[PBEsol on HSE06 geometries] monoclinic zirconia (P2_1/c, No. 14), H_i-H_i pair, charge -1, spin 1/2, about C1 symmetry, nucleus: Zr with 7 O at 2.08 to 2.26 Å, 3.24 Å from the atom with the most spin (remark: hardly checked against measurements for such a metal; this charge is never the stable one; the orbital term is left out, and may be large; the isotropic part lacks core polarization): Zr-91 spin-dipolar hyperfine constant A_dip (A∥ = A_iso + 2A_dip) = -5.19 MHz
[DD-PBE0 on HSE06 geometries] HfZrO4 (Pc), interstitial H, polar orthorhombic phase, Hf and Zr in alternate (001) planes, charge 0, spin 1/2, about C1 symmetry, nucleus: Zr with 7 O at 2.03 to 2.29 Å, 3.55 Å from the atom with the most spin (remark: hardly checked against measurements for such a metal; this charge is never the stable one; the orbital term is left out, and may be large; the isotropic part lacks core polarization): Zr-91 spin-dipolar hyperfine constant A_dip (A∥ = A_iso + 2A_dip) = -0.71 MHz